crystal  system  method  remark  nearest surface Ru distance from adsorbate C [angstrom]  nearest surface Ru distance from adsorbate O [angstrom]  carbon–hydrogen bond length in the adsorbate [angstrom]  carbon–oxygen bond length in the adsorbate [angstrom]  oxygen–hydrogen bond length in the adsorbate [angstrom]
CHOH adsorbed on the Ru(0001) surface with 1.3 preadsorbed Cp ligands per nm²  slab cell with a surface area of 1.59 nm²  rev-vdW-DF2  an adsorbed state may be short-lived  2.07  2.23  1.10  1.49  0.98